Calculated properties

Within GFN1-xTB (tight binding), Al2GaAs3 in I-4m2 (+3% biaxial strain in the (110) plane, other dimensions held) is found to have a frequency of the lowest Γ-point optical mode (negative values denote imaginary frequencies) of 63.46 1/cm.